Calculated properties

r2SCAN meta-GGA gives tetragonal Sr4Ti5P2O9 [#123] a net magnetization of 0.00 μB per atom. r2SCAN meta-GGA predicts that beta-USi2 [#191] has a net magnetization of 0.00 μB per atom. r2SCAN+rVV10 gives hexagonal Lu2IrSi3 [#191] a net magnetization of 0.00 μB per atom. r2SCAN+rVV10 predicts that hexagonal Ni3In2Pb [#191] has a net magnetization of 0.00 μB per atom. rev-vdW-DF2 predicts that monoclinic ordered BiI0.5Br0.5 [#12] has a net magnetization of 0.00 μB per atom. r2SCAN meta-GGA predicts that tetragonal InSn2I4Cl [#140] has a net magnetization of 0.00 μB per atom. r2SCAN+rVV10 gives K2HfF6 [P-3] a net magnetization of 0.00 μB per atom. r2SCAN+D4 predicts that monoclinic BiSbIBr [#12] has a net magnetization of 0.00 μB per atom. r2SCAN+U predicts that monoclinic Li3MoF6 [#14] (remark: the magnetic order is undecided) has a net magnetization of 0.30 μB per atom. r2SCAN+rVV10 predicts that tetragonal K2TlTe6 [#139] has a net magnetization of 0.00 μB per atom. r2SCAN meta-GGA gives cubic Y2PtZn [#225] a net magnetization of 0.00 μB per atom. r2SCAN meta-GGA predicts that MgBeAs2 [C2/m] has a net magnetization of 0.00 μB per atom. r2SCAN+rVV10 gives KAlF4 [Cmcm] a net magnetization of 0.00 μB per atom. r2SCAN meta-GGA predicts that Mg2AgAu [Fm-3m] has a net magnetization of 0.00 μB per atom. r2SCAN meta-GGA predicts that rhombohedral KBiHf2O6 [#146] has a net magnetization of 0.00 μB per atom. DFT (PBEsol) predicts that orthorhombic LiMg2In3 [#51] has a net magnetization of 0.00 μB per atom. r2SCAN meta-GGA predicts that rhombohedral MgWC2 [#166] has a net magnetization of 0.00 μB per atom. r2SCAN+rVV10 predicts that tetragonal Ir3Pt4Cu2 [#139] has a net magnetization of 0.00 μB per atom. DFT (PBEsol) predicts that PdIn2Te3 [R-3m] has a net magnetization of 0.00 μB per atom. r2SCAN meta-GGA gives monoclinic CaHo3Ni4B16 [#6] (remark: 4f moments left out) a net magnetization of 0.00 μB per atom. r2SCAN+rVV10 gives monoclinic WS3 [#11] a net magnetization of 0.00 μB per atom. r2SCAN+rVV10 predicts that Li5Ca4MgAs5 [R3m] has a net magnetization of 0.00 μB per atom. HSE06 hybrid DFT gives trigonal KAg3S2 [#164] a net magnetization of 0.00 μB per atom. r2SCAN meta-GGA predicts that tetragonal ThPoO4 [#123] has a net magnetization of 0.00 μB per atom. r2SCAN+rVV10 predicts that orthorhombic NaTl3Se4 [#66] has a net magnetization of 0.00 μB per atom. r2SCAN meta-GGA gives hexagonal KLiBeH4 [#173] a net magnetization of 0.00 μB per atom. r2SCAN meta-GGA gives tetragonal CsHgS [#139] a net magnetization of 0.00 μB per atom. r2SCAN meta-GGA predicts that cubic YAu2Zn [#225] has a net magnetization of 0.00 μB per atom. r2SCAN+rVV10 predicts that cubic Cs2Sn2S3 [#199] has a net magnetization of 0.00 μB per atom. r2SCAN+D4 predicts that tetragonal ordered Ge0.5Si0.5S2 [#82] has a net magnetization of 0.00 μB per atom. DFT (PBE) predicts that hexagonal Ni6Si2B [#189] has a net magnetization of 0.00 μB per atom. r2SCAN meta-GGA gives cubic TiPd7 [#225] a net magnetization of 0.00 μB per atom.